Simulation summary

cadmium cyanamide (CdCN2) (C2/m) was studied in PBEsol, where its highest zone-centre vibration of the computed cell equals 2042 cm⁻¹.